Calculated properties

| Formula | Theory | Remark | Reaction barrier referenced to the separately adsorbed reactants [eV] |
|---|---|---|---|
| CH3C(C)CH3* + O* -> CH3C(C)CH2* + OH* on Mo (110) | RPBE//rev-vdW-DF2 | - | 1.27 |
| the reaction cyclo[C(CH2CH3)(O)CCHCHCH]* + O* → cyclo[C(CH2CH3)(O)CCCHCH]* + OH* on Ru(10-15) | rev-vdW-DF2 | this method missed its lab check | 1.54 |